Computed values

Crystal, Case, Theory, Remark, Activation energy relative to the separately adsorbed reactants [eV]
conversion of Ti(CH3CH(CH2)CH3)F3* + H* to TiF3* + CH3CH(CH3)CH3* over the Al-terminated (110) surface of Al3Ti, -, optB88-vdW//rev-vdW-DF2, the same calculation in rev-vdW-DF2 missed its lab check, 0.76
*N2H4 + *Cl → *NH2NH + *HCl on Rh(111), -, r²SCAN+rVV10//rev-vdW-DF2, the same calculation in rev-vdW-DF2 missed its lab check; the slab's lower magnetic state isn't used, 1.63
ALD surface step SiH4* + F* → SiH3* + HF* on Mo(110) with 10.7 nm⁻² of preadsorbed F, simulation cell of 1.12 nm² in the surface plane, RPBE//rev-vdW-DF2, "the layer rearranges into a higher form than its reference, and a lower one may exist; an adsorbed state may be short-lived; it may split as it lands; the layer has a lower arrangement that the search missed; the barrier may be too high, as the path starts above the reactants' lowest state; only an estimate, as no saddle converged", 1.71
Cl abstraction from Cp2ScCl* by AlH(CH3)2* yielding Cp2Sc* and AlH(CH3)2Cl* on the Al/Sc termination of Al3Sc(111), -, rev-vdW-DF2, "this method missed its lab check; the path may rise further; only an estimate, as no saddle converged; further bonds break past the saddle", 0.67